DFT results

| compound | system | method | remark | result |
|---|---|---|---|---|
| NF₃ on dehydrated amorphous SiO₂ with strained, exposed Si and 1.4 free OH/nm² | molecular adsorption, coverage 0.69 nm⁻² | r2SCAN+rVV10 | one small patch, and a learned potential made the glass; the surface is metastable, as it has a lower form; at best metastable, as a reacted form is lower in r2SCAN+rVV10 | minimum non-bonding separation of adsorbate N from surface Si 3.16 Å; largest change in F-N bond length on adsorption -0.005 Å |
| NH₃ adsorption complex on Si₀.₅Ge₀.₅(100)-(2x1) at an hydrogen coverage of one atom per dimer atom | molecular adsorption, coverage 0.82 nm⁻² | r2SCAN+rVV10 | one random arrangement of the alloy | minimum non-bonding separation of adsorbate N from surface Si 3.31 Å; largest change in N-H bond length on adsorption 0.001 Å |